DFT results

According to DFT (LDA), MgAl2Se4 (space group I-42m) (+3% equibiaxial strain in (001)) has a calculated min. direct gap of 1.903 eV. According to DFT (r2SCAN), Zn4SSe3 (space group P-43m) has an average lattice thermal conductivity at room temperature of 15.81 W/(m·K) and an orientation-averaged phonon thermal conductivity at room temperature for isotopically pure material of 16.49 W/(m·K). At the PET-MAD-S 1.6 (machine-learned potential) level, Be3Zn5S7Se (space group P3m1) (remark: without LO-TO splitting) shows a top zone-centre optical mode of 648 cm⁻¹. According to DFT (r2SCAN), 2H-silicon carbide (space group P63mc) (under +2.4% shear between [11-20] and [1-100]) has a strain energy of 3.983 meV atom⁻¹ and a shear stress of 5.151 GPa. According to DFT (r2SCAN), TaPtAl (space group F-43m) has an electron band mass of 0.18 m_e. At the DFT (LDA) level, Li2CaOS (space group P4/mmm) shows a lowest optical phonon frequency at Γ (imaginary shown as negative) of -66.72 cm⁻¹. According to DFT (r2SCAN), MnCo5As (space group P4/mmm) (remark: doubtful: it relaxed to a cell whose proportions differ from the given one's by over 8%) has an elastic tensor component C44 of 72.94 GPa and a max. atomic spin moment ms of 3.534 μ_B. According to PET-OMAD-S (machine-learned potential), Mg2Pd3Sn2 (space group R3m) has a ΔEf of -0.67 eV/atom. According to r2SCAN+rVV10, BaGe2Br6 (space group C2/m) has a calculated bandgap of 2.55 eV. At the rev-vdW-DF2 level, palladium dioxide (space group P63mc) shows a B0 of 74 GPa. At the DFT (PBEsol) level, ScIr3C (space group Pm-3m) shows a cell volume per atom of 13.7 Å3/atom. According to DFT (r2SCAN), In3Ga3P4Sb2 (space group P3m1) (under +4.5% shear between [11-20] and [1-100]) has a strain energy of 6.040 meV atom⁻¹ and a shear stress of 1.504 GPa. At the hybrid DFT (HSE06) level, TiMo5 (space group C2/m) shows a calculated bandgap of 0.00 eV. According to DFT (r2SCAN), Zr2Cu3Si (space group R-3m) has a ΔEf of -0.38 eV/atom. At the DFT (LDA) level, Rb2CuBi (space group Cmcm) shows a calculated min. direct gap of 0.558 eV. According to r2SCAN+rVV10, ZrW2S2Se4 (space group C2) has a N(E) within ~0.2 eV of EF of 0.616 states/eV per atom. According to DFT (r2SCAN), TiVW2N4 (space group Amm2) has a density of 11.31 g cm⁻³, a mean NN distance of 2.132 Å, a cell length a of 2.836 Å, a unit-cell edge length b of 5.514 Å, a c lattice constant of 9.811 Å and a mean V-site bond distance (CN = 6) of 2.136 Å. At the PET-OMat-S (machine-learned potential) level, α-lithium boron nitride (remark: without LO-TO splitting) shows a top zone-centre optical mode of 1683 cm⁻¹. According to hybrid DFT (HSE06), Mn2CoGa (space group F-43m) (remark: doubtful: the run may have ended in a false, metastable or unconverged electronic or spin state) has a N(E) within ~0.2 eV of EF of 0.517 states/eV per atom, a degree of spin polarisation around EF of -55.57 % and a max. atomic spin moment ms of 4.262 μ_B. At the DFT (PBEsol) level, PtPd6Cu (space group Fm-3m) shows a lowest optical phonon frequency at Γ (imaginary shown as negative) of 97.21 cm⁻¹, a λe-ph of 0.281 and a 300 K electron mean free path of 7.946 nm. At the DFT (r2SCAN) level, TiSi3C4 (space group P-4m2) (at 16 GPa) (remark: without LO-TO splitting) shows a top zone-centre optical mode of 937 cm⁻¹. According to DFT (PBEsol), V3Al (space group P4/mmm) (biaxially strained by -2.4% in the (100) plane, cell otherwise fixed) has a lowest optical phonon frequency at Γ (imaginary shown as negative) of 192.2 cm⁻¹. At the BEEF-vdW level, NbPd3 (space group Fmmm) shows a N(E) within ~0.4 eV of EF of 0.558 states/eV per atom. At the DFT (PBEsol) level, Rb2K3AuO2Te (space group Pmm2) shows a Voigt–Reuss–Hill shear modulus of 10.96 GPa, an aggregate Young's modulus Y (VRH) of 28.47 GPa, a Voigt-Reuss-Hill Poisson ratio ν_VRH of 0.299, a longitudinal sound velocity vl (polycrystalline) of 3.141 km/s and a transverse sound velocity vt of the polycrystalline aggregate of 1.682 km/s.